Simulation summary

gas-phase reaction Ni(PF3)3 → Ni(PF3)2 + PF3 / PBE0-D3(BJ) (remark: this method missed its lab check) / bond dissociation enthalpy at 298 K: 152.1 kJ/mol / reaction entropy at 298 K and 1 bar: 147 J/(mol K)